Computed values

1. the reaction H2O* → OH* + H* on Si-terminated tetragonal MoSi2(112) precovered with 7.3 O per nm², 1.24 nm² cell: RPBE//rev-vdW-DF2 (remark: not checked against measurements; the surface itself rearranges; the layer rearranges into a lower form than its reference; the layer has a lower arrangement that the search missed; may include a further rebuilding of the surface) ΔEr (each adsorbed species calculated separately) -1.32 eV
2. wurtzite AlN with Zr on 6.25% of the cation sites and compensating vacancies on 2.08% of the cation sites, (0001) film at 0% biaxial strain, one quasi-random Al44Zr3N48 cell, single domain: DFT-PBEsol (remark: not checked against measurements) piezoelectric stress coefficient e33 2.20 C m⁻², piezoelectric stress coefficient e31 -0.65 C m⁻², piezoelectric stress coefficient e15 -0.31 C m⁻², piezoelectric modulus e31,f of a laterally clamped film -1.49 C m⁻²
3. first intermediate in the aqueous cleavage of the Si-O bond of Si(OH)3-OB(OH)2 (a cluster model of borosilicate glass) by HF, 3 further explicit waters, etchant at 1 mol/L, associative path; at this point: adduct: B3LYP-D4/C-PCM Si–O_LG distance (LG: leaving group) 1.726 angstrom, new-bond length d(Si–F) 1.746 angstrom, entering group–reaction centre–leaving group bond angle 178 deg
4. tetragonal (P42/nmc) Hf0.5Zr0.5O2 with Ce on 12.5% of the cation sites, stress-free, one quasi-random Hf14Zr14Ce4O64 cell: DFT-HSE06 (remark: not checked against measurements) average high-frequency dielectric constant ε∞ 4.74
5. lanthanum and yttrium co-doped monoclinic ZrO2 (P21/c) on 3.12% and 3.12% of cation sites respectively, with 1.56% of O sites vacant for charge compensation, zero pressure, one Zr30LaYO63 SQS: DFT (LDA) (remark: not checked against measurements) average high-frequency dielectric constant ε∞ 5.24
6. gaseous CrH2, name: chromium dihydride: ωB97M-V//ωB97X-D3(BJ) (remark: spin-contaminated) energy change of the cation on relaxation from the neutral geometry (with rearrangement) -2.43 eV
7. a-InZnO (In:Zn = 1:2), O atom (bonded to 1 In and 3 Zn at 2.03 to 2.38 Å), quenched sample no. 1, free of defects: r2SCAN with semicore states (remark: such values missed their lab check; a learned potential made the glass) electric quadrupole coupling constant C_Q of the O-17 nucleus 4.65 MHz
8. hydroxylated α-cristobalite SiO2(101) with 4.9 single silanols per nm², etch step (*O)3Si(OH) + H2O(g) + H2O(g) → (*O)2Si(OH)2 + *OH + H2O(g) (H2O breaking the Si-O back bond, with a second H2O as the proton's relay), surface area of 1.63 nm² per cell: transition-state theory on ωB97M-V//r2SCAN+rVV10 (remark: r2SCAN+rVV10 missed its lab check on barriers; a higher saddle may lie on the way; the products lie above the transition state) log10 of the rate coefficient in s⁻¹ for crossing the activation barrier from the adsorbed state, 25 °C -16.2, log10 of the rate coefficient in s⁻¹ for crossing the activation barrier from the adsorbed state, 250 °C -4.0, log10 of the rate coefficient in s⁻¹ for crossing the activation barrier from the adsorbed state, 600 °C 2.4
9. CHCHCHCHCHC on Al-terminated γ-TiAl(110): rev-vdW-DF2 Bader charge on the adsorbate (net) -4.36 e, adsorbate-induced work function change, one adsorbate per 1.37 nm² -0.35 eV, highest unscaled harmonic adsorbate frequency ω_max 3026 cm⁻¹
10. β-Ga2O3 (C2/m) with Mo on 4.17% of the Ga sites (1.6×10²¹ cm⁻³), periodic array of neutral dopants, site beside 6 O, at the undoped r2SCAN lattice, no spin-orbit coupling: TASK on r2SCAN geometries (remark: not checked against measurements; one dopant per cell can't show mixed charge states) number of free carriers per dopant atom in the host bands 0.00
11. gaseous Se(iPr)Cl, name: chloro(isopropyl)selenium: ωB97M-V without VV10//ωB97X-D3(BJ) (remark: not checked against measurements) α_iso (static, electronic) 12.0 Å^3
12. ring opening of adsorbed cyclo[CCCHCHCH] to adsorbed CHCHCHCC on the mixed Ni/Si-terminated NiSi(111) surface: r2SCAN+rVV10//rev-vdW-DF2 (remark: not checked against measurements) ΔEr (each adsorbed species calculated separately) 0.67 eV
13. RP-phase Sr2TiO4 with 4 Ca_Sr per 4 f.u., lowest arrangement found, stress-free, space group P-421m, the ideal Ruddlesden-Popper cell's axes a ≤ b: r2SCAN+rVV10 (remark: this method missed its lab check) polar soft-mode frequency ωSM along a 161 cm⁻¹, b-axis soft-mode frequency 161 cm⁻¹, soft-mode frequency (E ∥ c) 263 cm⁻¹, soft-mode fraction of the ionic dielectric constant along a 0.66, soft-mode fraction of the ionic dielectric tensor component ε_ion,bb 0.66, soft-mode fraction of the ionic dielectric constant along c 0.14
14. a-InGaZnO4 with OH coverage of 6.9 nm⁻², Zn atom (bonded to 2 O of the surface) of the adsorbed product of the step O-H* + O-ZnEt* → (O)2Zn* + C2H6 (earlier: ZnEt2 binds at O-H and loses Et as C2H6), surface coverage 0.86 nm⁻²: PBEsol ΔSCF on r2SCAN+rVV10 geometries (remark: its lab check passed, but had no case like this; one small patch, and a learned potential made the glass; the surface is metastable, as it has a lower form; the product may have lower forms) Zn 2p3/2 binding energy shift relative to the substrate peak 1.75 eV
15. hcp Ti, substitutional Mo (Mo(Ti)): DFT-r2SCAN (remark: the same calculation in PBEsol missed its lab check) lowest principal value of the force dipole tensor (positive when it dilates the crystal) -5.2 eV, second-largest principal component of the elastic dipole tensor (positive if the defect expands the lattice) -2.1 eV, largest principal value of the elastic dipole tensor (positive for lattice expansion) 2.4 eV
16. gas-phase reaction Pb(OH) → Pb + OH: a collision-limit estimate on ωB97M-V//PBE0-D3(BJ) (remark: not checked against measurements; spin-orbit coupling is treated only roughly) log10 of the upper-bound first-order rate constant (s⁻¹) in the high-pressure limit at 200 °C -14.7, log10 of the upper-bound first-order rate constant (s⁻¹) in the high-pressure limit at 300 °C -9.6, log10 of the upper-bound first-order rate constant (s⁻¹) in the high-pressure limit at 400 °C -6.0
17. W(110) (clean surface), reaction Mo(NMe2)4 → Mo(NMe2)3* + NMe2* (Mo(NMe2)4 = tetrakis(dimethylamido)molybdenum) at a full inhibitor layer of butanethiol (bound by BuSH → C4H9* + S* + ½ H2; 2.7 per nm²), A = 1.48 nm² per cell: r2SCAN+rVV10 (remark: an unconfirmed saddle; the inhibitors move aside, over an unknown barrier) interatomic distance between the reacting molybdenum and nitrogen atoms at the transition state 3.06 angstrom, interatomic distance between the reacting molybdenum and tungsten atoms at the transition state 4.36 angstrom, interatomic distance between the reacting nitrogen and tungsten atoms at the transition state 3.17 angstrom
18. HCOOH on p(2×2)-O/Ir(111), 0.25 ML O in fcc hollows, molecular adsorption, coverage 0.98 nm⁻²: rev-vdW-DF2 (remark: not checked against measurements) adsorption energy, negative when adsorption is favourable -0.92 eV
19. La on Hf's site in a stack of amorphous HfO2 between TiN(001) electrodes with 5.2 more O per nm², 5.8 Å from the electrode's outer plane at interface 1, in the amorphous HfO2, at a site bonded to 7 O, 8.6×10¹³ per cm²: LAK (remark: one site in one model; includes a wider rearrangement of the stack; not checked against measurements) formation energy for an electron chemical potential equal to the electrode Fermi level, using double-hcp La and hcp Hf as elemental references 1.89 eV
20. wurtzite ZnO (space group P63mc), C on O's site, in its lowest form at each charge: DD-r2SCAN (remark: not checked against measurements) relaxation volume (charge state -1, electron reservoir at the VBM) 2.8 Å^3, relaxation volume (charge state -1, electron reservoir at the CBM) 0.3 Å^3, formation energy shift per percent of tensile biaxial (001) strain, q = -1, at EF = EV -23 meV/%, minimum ∂E_form/∂ε over orientations, uniaxial tension along [100] with lateral relaxation, charge state -1, Fermi level at Ev -28 meV/%, maximum strain derivative of the defect formation energy over orientations, uniaxial tension along [100], charge state -1, Fermi level at the VBM 4 meV/%
21. clean GaN(0001)-2×2 with Ga adatoms, strained by +3.0% in its plane, neutral In atom on Ga's site, A = 1.11 nm² per surface cell: r2SCAN+rVV10 (remark: this method missed its lab check) segregation energy from the fifth atomic layer to an adatom's place (negative if favourable) -0.92 eV, segregation energy from the fifth atomic layer to the top atomic layer (a site that bears an adatom) (negative if favourable) -0.70 eV, segregation energy from the fifth atomic layer to the top atomic layer (a threefold site) (negative if favourable) -0.42 eV, relative energy of the impurity in the third vs. the fifth atomic layer (negative if the third is more stable) 0.03 eV
22. monoclinic HfO2 (space group P21/c), interstitial C, net spin 0 μB at charge 0 and 1 μB at charge -1, in a metastable form at charge 0: DFT-r2SCAN (remark: one charge is never the lowest (negative U); such values missed their lab check) reorganization energy in charge state 0, from the optimized geometry of charge state -1 1.42 eV, SHR in charge state 0, from the geometry of charge state -1 43, effective vibrational energy ħΩ of the charge 0 state along the 0/-1 configuration coordinate 29 meV, reorganization energy in charge state -1, from the optimized geometry of charge state 0 1.40 eV, SHR in charge state -1, from the geometry of charge state 0 38, effective vibrational energy ħΩ of the charge -1 state along the 0/-1 configuration coordinate 33 meV
23. H-terminated 4H-SiC(0001) (one H per surface Si atom), reaction Si-H* + BuSH → Si-SBu* + H2 (BuSH = butanethiol), 10 Pa gas pressure, 0.98 nm² cell: transition-state theory on r2SCAN+rVV10 (remark: not checked against measurements; on the hexagonally stacked one of this polytype's two terraces) log10 A (s⁻¹) for desorption of the gaseous product at 250 °C 11.4, common logarithm of k_des in s⁻¹ for the volatile product at 250 °C 12.0
24. gas-phase reaction YCl2(NHtBu) → YCl2 + NHtBu: a collision-limit estimate on PBE0-D3(BJ) (remark: not checked against measurements) log10 of the upper-bound first-order rate constant (s⁻¹) in the high-pressure limit at 200 °C -23.2, log10 of the upper-bound first-order rate constant (s⁻¹) in the high-pressure limit at 300 °C -15.7, log10 of the upper-bound first-order rate constant (s⁻¹) in the high-pressure limit at 400 °C -10.5
25. 180° domain wall on the (11-20) plane in wurtzite ZnS, armchair IDB, ε11 = ε22 = -2% (3 = polar axis): r2SCAN+rVV10 (remark: this method missed its lab check) lattice expansion perpendicular to the wall plane 10 pm
26. Cl atom transfer from adsorbed SiCl3F to the Si-terminated NiSi2(111) surface, leaving SiCl2F*: harmonic transition-state theory on RPBE//rev-vdW-DF2 (remark: the reactant is unbound in this method, so this means little) log10(k1/s⁻¹), forward step, T = 200 °C 1.5, log10(k1/s⁻¹), forward step, T = 300 °C 3.3, log10(k1/s⁻¹), forward step, T = 400 °C 4.6
27. Co/Si-terminated CoSi(100) with one Si atom in the outermost plane replaced by Ag: r2SCAN+rVV10 on rescaled rev-vdW-DF2 geometries (remark: the same calculation in rev-vdW-DF2 missed its lab check on pure metals; the slab may have a lower magnetic state; the clean slab may be magnetic) formation energy of substitutional Ag on the Si site (referenced to the elemental solids) 2.11 eV
28. AlMe2Cl adsorbed on bare AlN(10-10), coverage 1.08 per nm², intact: rev-vdW-DF2//r2SCAN+rVV10 (remark: not checked against measurements; counts from the monomer, though the vapour can be largely dimers; at best metastable, as a reacted form is lower in r2SCAN+rVV10) adsorption energy, negative when adsorption is favourable -3.13 eV
29. amorphous In-Ga-Zn-O (In:Ga:Zn = 3:1:2), O atom (bonded to 1 Ga and 3 Zn at 1.83 to 2.11 Å), quenched sample no. 7, free of defects: LAK on r2SCAN geometries (remark: such values missed their lab check; a learned potential made the glass) electric quadrupole coupling constant C_Q of the O-17 nucleus 1.73 MHz
30. wurtzite GaN (space group P63mc), Hg on Ga's site, net spin 1 μB at charge 0 and 0 μB at charge -1: DFT-HSE06 (remark: such barriers missed their lab check, and real ones can be far lower) classical electron trapping barrier from configuration-coordinate potential energy curves, defect charge 0 before capture 1.85 eV, Marcus hole-capture barrier, q = -1 0.06 eV
31. NbSi2 (space group No. 180), Ti substitutional on Nb (Ti(Nb)): DFT-r2SCAN relaxation volume in a 243-site supercell -1.6 Å^3, distance from the point-defect atom to the closest silicon atom 2.59 angstrom, Bader charge of the Ti defect atom 1.28 e
32. CuAl2 (space group No. 140), Mo substitutional on Al (Mo(Al)): DFT-PBEsol (remark: not checked against measurements) formation energy relative to the most stable Mo site in the extreme Cu-rich limit, where a native defect has zero formation energy 0.00 eV, formation energy relative to the most stable Mo site in the extreme Al-rich limit, where a native defect has zero formation energy 0.41 eV, formation energy above that of the most favorable Mo site, for chemical potentials at the middle of their allowed range 0.00 eV